Sn4S7O (P1) by DFT-PBEsol → V/N 26.3 Å^3/atom
CaRhAl4Si2 (P4/mmm) by MS2 → ΔHf -0.48 eV/atom
Sr3BaS4 (Pm-3m) by DFT-r2SCAN → harmonic average of the effective mass of holes over crystal directions 0.594 m0
Ta2NbCN2 (Pm) by DFT-PBEsol (remark: without LO-TO splitting) → highest optical phonon frequency at Γ 741 cm⁻¹
ordered Sr2MgSb1.5As0.5 (Cm) by DFT (LDA) (remark: doubtful: it includes the strain energy of another functional's geometry) → ΔHf -0.99 eV/atom
LaRhIn2 (Cmcm) by DFT (LDA) → mean density of states in a window of roughly ±0.2 eV centred on EF 0.458 states/eV per atom
BaCoNiSb2 (I-4m2) by DFT-PBEsol (remark: without LO-TO splitting) → highest optical phonon frequency at Γ 222 cm⁻¹
SiGe (P-6m2) by WC (remark: doubtful: the gap is so narrow that the bands may be crossed or inverted) → computed band-gap energy 0.10 eV; vs experiment: Si0.5Ge0.5 (alloy, amorphous): optical gap 1.43 eV (film, hydrogenated a-Si,Ge:H, about 50 at.% Ge, magnetron sputtered, Tauc plot)
Ti4NbS5Se5 (P3m1) by MN15-L → mean density of states in a window of roughly ±0.4 eV centred on EF 0.301 states/eV per atom
ordered HfSi0.5Ge0.5O4 (C222) by G0W0+BSE → electron–hole binding energy of the lowest direct excitonic state 0.685 eV, refractive index at λ = 589 nm from the Bethe–Salpeter equation 2.002
LaY2NC2 (P-3m1) by DFT-r2SCAN (remark: without LO-TO splitting) → highest optical phonon frequency at Γ 475 cm⁻¹
MoNi3 (I4/mmm), on the lattice of MoPt3 by DFT-PBEsol (remark: without LO-TO splitting) → highest optical phonon frequency at Γ 134 cm⁻¹
Ca5As5P3 (Cm) by DFT-PBEsol → electron band mass 0.43 m0
AgCuAl2Te4 (I-4), under biaxial strain of +1% in the (100) plane by CAM-B3LYP → computed Eg^dir 4.498 eV
WSiC2 (Pmn21) by DFT (LDA) (remark: doubtful: it includes the strain energy of another functional's geometry) → ΔHf 0.35 eV/atom
SrIn2I4 (C2/m), at 4 GPa by DFT-r2SCAN → density ρ 5.615 g cm⁻³, average nearest-neighbor distance 3.180 Å, d_min(In–first shell) 3.135 Å, maximum first-shell In–neighbour separation r_max 3.691 Å, relative volume change -21.48 %